DFT results

| crystal | space group | system | theory | remark | result |
|---|---|---|---|---|---|
| amorphous Si3N4 with 4.3 NH2 and 4.3 NH per 100 Å² of surface | - | reaction [CHO2]* + Mo(CO)6 → [CHO2]Mo(CO)5* + CO at a full inhibitor layer of HCOOH (bound by HCOOH + NH2* → CHO2* + NH3; 4.3 per nm²), less one molecule per cell,, lateral cell area 1.16 nm², under 10 Pa of gas | transition-state theory on HSE06-D3(BJ)//r2SCAN+rVV10 | not checked against measurements; its edge-sharing tetrahedra may be unusually reactive; one patch of a glass that a learned potential made; the slab has a lower form; with estimated vibrations | log10(net TOF / s⁻¹) at 150 °C, without competing reactions -7.2; log10(net TOF / s⁻¹) at 250 °C, without competing reactions -5.7; log10(net TOF / s⁻¹) at 350 °C, without competing reactions -4.7 |
| O vacancy binding two H atoms in amorphous In-Ga-O (In:Ga = 1:5) | - | site-averaged | HISS + transition-state theory with r2SCAN prefactors | a learned potential made the glass; not checked against measurements | common logarithm of the jump frequency in s⁻¹ for the lowest-barrier H migration step among metal cations, charge state 0, at 100 °C -1.6; common logarithm of the jump frequency in s⁻¹ for the lowest-barrier H migration step among metal cations, charge state 0, at 250 °C 2.6; common logarithm of the jump frequency in s⁻¹ for the lowest-barrier H migration step among metal cations, charge state 0, at 400 °C 4.9 |
| fluorosilicate glass (SiOF) with 7% F (modelled as Si36F8O68) | - | reaction Si-F + NH3 → Si-NH2 + HF of one molecule with one Si-F bond, at one 1.58 Å bond picked as typical, with the attacked Si bonded to F at 1.58, O at 1.60, O at 1.62 and O at 1.62 Å, and the leaving F to 1 Si, in the product | r2SCAN+rVV10 | the glass is a bond-switching model | Bader charge on the attacked Si atom 3.24 e; q_Bader(N of the molecule) -1.65 e |
| GaN | - | manganese interstitial defect, in the lowest-lying minimum on its diffusion path | GGA-PBEsol | a rival form or path lies close; not checked against measurements | relaxation volume (charge state +2, electron reservoir at the VBM) 14.7 Å³; defect relaxation volume in charge state +2 at EF = E_CBM 25.9 Å³ |
| the reaction CoCp(CO)2* → Co(cyclo[CCHCHCHCH])(CO)2* + H* on Si-terminated CoSi2(111) precovered with 1.3 Co(Cp) per nm² | - | 1.49 nm² cell | harmonic transition-state theory on optB88-vdW//rev-vdW-DF2 | the same calculation in rev-vdW-DF2 missed its lab check on clean surfaces' barriers | log10(k_rev/s⁻¹) at 300 °C, per site at unit coverages 5.3; log10 of the reactive uptake coefficient at 300 °C, excluding site blocking by the layer -1.4 |
| N on O's site near the interface of amorphous Al2O3 on amorphous InGaZnO4 | - | 6.5 Å into the amorphous InGaZnO4 from interface 1 | HSE | one site in one model; one charge is only metastable; the glass itself may hold the carrier; includes a wider rearrangement of the stack; its depth differs with its charge; this method missed its lab check | (+1/0) charge transition level above the a-InGaZnO4 VBM 2.98 eV |
| substitutional Cu on the W site in freestanding 2H-WS2 monolayer | - | - | HSE | such sites, shapes and spins missed their lab check | net spin polarization N_↑ − N_↓ in the +1 charge state 0.0 μ_B; Cu–S bond length to the nearest neighbor (q = +1) 2.27 Å; Bader charge on Cu (q = +1) 0.54 e; Cu–S bond length to the nearest neighbor (q = 0) 2.29 Å; Bader charge on Cu (q = 0) 0.55 e; Cu–S bond length to the nearest neighbor (q = -1) 2.31 Å |
| a-InGaZnO (In:Ga:Zn = 1:1:2) | - | In atom (bonded to 6 O; to 5 O without the defect; 2.53 Å from the defect) at interstitial H (charge -1; as a hydroxyl; nearest metals Zn at 2.3 Å, Zn at 2.4 Å, In at 2.5 Å, Ga at 2.6 Å and Ga at 2.8 Å) | HSE06 on r2SCAN geometries | such values missed their lab check, which had only other elements; a learned potential made the glass; it may ionize in a larger cell; metals trap two of the electrons, and in HSE06 such forms are almost never as stable as charge +1 | nuclear quadrupole interaction constant C_Q(¹¹⁵In) -231 MHz |
| sinoite (Si2N2O) | - | defect pair of a silicon vacancy and oxygen on the nitrogen site, charge +1, atom: N with 1 N at 1.27 Å and 1 O at 1.33 Å, part of the defect | r²SCAN | - | ground-state partial charge on nitrogen from Bader analysis 0.23 e |
| Si-H bond oxidation by H2O2 in water (SiGe cluster model SiH(GeH3)F-H) | - | 3 extra explicit H2O, [etchant] = 1 M, multistep oxidation pathway | PBE0-D3(BJ)/SMD//B3LYP-D4 | this method missed its lab check | reactant-complex free energy at 25 °C, referenced to the free reactants 24.2 kJ mol⁻¹; ΔG(INT) vs. separated reactants (adduct, 25 °C) 35.8 kJ mol⁻¹; Gibbs free energy of TS2 (H–O bond formation, Si–H and O–O bond cleavage) relative to the separated reactants at 25 °C 90.8 kJ mol⁻¹; Gibbs energy ΔG of the post-reactive complex relative to the reactants at infinite separation (25 °C) -424.2 kJ mol⁻¹ |
| (0001) face of α-quartz (SiO2) carrying 9.7 geminal silanol groups per square nanometre | - | ordered monolayer of the silanetriol C10H7F17O3Si (O-H* + R-Si(OH)3 → O-Si(OH)2R* + H2O, R = 1H,1H,2H,2H-perfluorodecyl), 3.25 molecules/nm², 2 per cell | optB88-vdW on rev-vdW-DF2 geometries | not checked against measurements; the silanes aren't cross-linked | reaction energy per molecule relative to the uncoated surface and gas-phase molecules (negative = favorable) -1.40 eV |
| reaction of adsorbed WBr with adsorbed H to give adsorbed W and adsorbed HBr on the Si-terminated (112) surface of tetragonal WSi2 | - | - | r2SCAN+rVV10//rev-vdW-DF2 | this method puts whole depositions too far uphill | reaction energy for separately adsorbed reactants and products 3.16 eV |
| amorphous InGaZnO4 (a-InGaZnO4) | - | Zn atom (bonded to 4 O at 1.93 to 2.13 Å), pristine structure from quench run 4 | HSE06 on r2SCAN geometries | such values missed their lab check; a learned potential made the glass | electric quadrupole interaction constant C_Q(⁶⁷Zn) 23.9 MHz |
| gas-phase dissociative electron attachment e⁻ + C6H5F → C6H4F (SMILES Fc1[c]cccc1) + H⁻ | - | parent molecule: fluorobenzene | B2GP-PLYP-D3(BJ)//ωB97X-D3(BJ) | not checked against measurements | thermodynamic threshold energy at 0 K 4.39 eV |
| Os | P6_3/mmc | - | r²SCAN | not checked against measurements | Sharvin conductance per unit area through the (0001) plane 1.43 ×10¹⁵ S/m²; Sharvin conductance per unit area through the (10-10) plane 1.12 ×10¹⁵ S/m²; Sharvin conductance per unit area through the (11-20) plane 1.17 ×10¹⁵ S/m²; Sharvin conductance per unit area through the (10-11) plane 1.33 ×10¹⁵ S/m²; average Sharvin conductance per unit area over all plane orientations 1.34 ×10¹⁵ S/m² |
| BiLi | P4/mmm | DFT-r2SCAN optimised crystal structure | r2SCAN + spin-orbit coupling | - | Sharvin conductance per unit area through the (001) plane 0.339 ×10¹⁵ S/m²; Sharvin conductance per unit area through the (100) plane 0.602 ×10¹⁵ S/m²; Sharvin conductance per unit area through the (110) plane 0.689 ×10¹⁵ S/m²; Sharvin conductance per unit area through the (101) plane 0.556 ×10¹⁵ S/m²; Sharvin conductance per unit area through the (111) plane 0.657 ×10¹⁵ S/m² |